First-principles data

Q: What does HSE give for RbSbS2 [C2/c]?
A: The theoretical Eg is 2.5 eV.

Task: estimate the HSE result for yttrium metaborate (YB3O6) [P1].
Answer: theoretical Eg 7.0 eV

Task: estimate the HSE result for TlAl3(BO3)4 [R32].
Answer: theoretical Eg 3.2 eV

Task: estimate the G0W0 with spin-orbit coupling result for Cs3AuI2 [I4/mmm].
Answer: theoretical Eg 5.1 eV